1. amorphous Ga-Zn mixed oxide with a molar Ga-to-Zn ratio of 1:2, Zn atom (bonded to 4 O at 1.91 to 2.04 Å), pristine structure from quench run 3: r2SCAN (remark: such values missed their lab check; a learned potential made the glass) quadrupole coupling C_Q of ⁶⁷Zn 15.9 MHz, field-gradient asymmetry η 0.50
2. amorphous Ga-Zn mixed oxide with a molar Ga-to-Zn ratio of 1:5, Zn atom (bonded to 4 O; 2.58 Å from the defect) at an O vacancy holding two H (charge +2; as one H on metal and a hydroxyl; the missing O was bonded to 2 Ga and 1 Zn; nearest metals Ga at 1.7 Å, Zn at 2.0 Å, Ga at 2.9 Å, Zn at 3.0 Å and Ga at 3.3 Å): HSE06 on r2SCAN geometries (remark: such values missed their lab check; a learned potential made the glass) quadrupole coupling C_Q of ⁶⁷Zn 17.4 MHz